Simulation summary

Within r2SCAN+rVV10, an orthorhombic (Pca2_1) Hf0.5Zr0.5O2(001) ferroelectric capacitor with Ta-terminated TaN(111) electrodes at zero bias (8 cation planes thick, ordered alloy, rock-salt TaN strained to fit the film, abrupt single-domain model, polarization counted from cubic fluorite, with 1/2 O added for each outermost cation at its top interface, polarized away from the top interface, planes counted from the interface that the polarization points away from) (remark: not checked against measurements; an electrode reconstructed) is found to have a mean QTAIM charge of the cations in cation plane 7 of 2.66 e and a mean QTAIM charge of the cations in cation plane 8 of 2.14 e.
a ferroelectric o-phase (Pca21) Hf0.5Zr0.5O2 (001) layer between two grounded W (110) contacts (8 cation planes thick, ordered alloy, bcc W strained to fit the film, abrupt single-domain model, polarization counted from cubic fluorite, with Pt in place of the metal of the electrode's first plane at its top interface, polarized toward the top interface, planes counted from the interface that the polarization points away from) was studied in r2SCAN+rVV10 (remark: not checked against measurements; an electrode reconstructed), where its mean QTAIM charge of the cations in cation plane 7 equals 2.67 e and its mean QTAIM charge of the cations in cation plane 8 equals 2.49 e.
a shorted capacitor of wurtzite Al0.86Sc0.14N (0001) between Nb-ended NbN(111) electrodes (8 cation planes thick, ordered alloy with zigzag chains of the rarer cation, rock-salt NbN strained to fit the film, abrupt single-domain model, planes counted from the interface that the polarization points away from) was studied in r2SCAN+rVV10 (remark: not checked against measurements), where its mean QTAIM charge of the cations in cation plane 7 equals 2.32 e and its mean QTAIM charge of the cations in cation plane 8 equals 1.85 e.
a shorted capacitor of tetragonal (P4mm) PbTiO3 (001) between Au(001) electrodes (16 cation planes thick, ending in TiO2 below and PbO above, fcc Au strained to fit the film, abrupt single-domain model, polarized toward the top interface, reached by spontaneous reversal from the opposite polarity, planes counted from the interface that the polarization points away from) was studied in r2SCAN+rVV10 (remark: not checked against measurements; the electrode is strained by up to 5.7%), where its mean QTAIM charge of the cations in cation plane 7 equals 2.31 e, its mean QTAIM charge of the cations in cation plane 8 equals 1.43 e, its mean QTAIM charge of the cations in cation plane 9 equals 2.31 e, its mean QTAIM charge of the cations in cation plane 10 equals 1.43 e, its mean QTAIM charge of the cations in cation plane 11 equals 2.31 e and its mean QTAIM charge of the cations in cation plane 12 equals 1.43 e.
Within r2SCAN+rVV10, (001)-oriented tetragonal P4mm PbTiO3 sandwiched between SrO-terminated SrRuO3(001) (bottom) and Al(001) (top), with the electrodes shorted (17 cation planes terminated by TiO2, cubic perovskite SrRuO3 and fcc Al electrodes strained to the film, abrupt, single domain, P pointing away from the top electrode, planes numbered from the top electrode) (remark: not checked against measurements; an electrode reconstructed) is found to have a mean QTAIM charge of the cations in cation plane 7 of 2.28 e, a mean QTAIM charge of the cations in cation plane 8 of 1.42 e, a mean QTAIM charge of the cations in cation plane 9 of 2.28 e, a mean QTAIM charge of the cations in cation plane 10 of 1.43 e, a mean QTAIM charge of the cations in cation plane 11 of 2.28 e and a mean QTAIM charge of the cations in cation plane 12 of 1.43 e.
a shorted capacitor of wurtzite Al0.67Sc0.33N (0001) between Pt(111) electrodes (8 cation planes thick, ordered alloy with zigzag chains of the rarer cation, fcc Pt strained to fit the film, abrupt single-domain model, polarized from bottom to top, with one added H atom in the top electrode, one per 55 Å², neutral cell, planes counted from the interface that the polarization points away from) was studied in r2SCAN+rVV10 (remark: not checked against measurements), where its mean QTAIM charge of the cations in cation plane 7 equals 2.23 e and its mean QTAIM charge of the cations in cation plane 8 equals 2.19 e.
Within r2SCAN+rVV10, (0001)-oriented wurtzite Al0.67Sc0.33N between short-circuited tantalum-terminated TaN(111) electrodes (8 cation planes thick, ordered alloy with zigzag chains of the rarer cation, rock-salt TaN strained to fit the film, abrupt single-domain model, polarized from bottom to top, with one N vacancy in the outermost layer at the top interface, one per 55 Å², neutral cell, planes counted from the interface that the polarization points away from) (remark: not checked against measurements; the electrode is strained by up to 5.4%; an electrode reconstructed) is found to have a mean QTAIM charge of the cations in cation plane 7 of 2.09 e and a mean QTAIM charge of the cations in cation plane 8 of 1.49 e.
a shorted capacitor of polar (Pca21) ZrO2 (001) between Cr(110) electrodes (8 cation planes thick, bcc Cr strained to fit the film, abrupt single-domain model, polarization counted from cubic fluorite, planes counted from the interface that the polarization points away from) was studied in r2SCAN+rVV10 (remark: not checked against measurements), where its mean QTAIM charge of the cations in cation plane 7 equals 2.67 e and its mean QTAIM charge of the cations in cation plane 8 equals 2.24 e.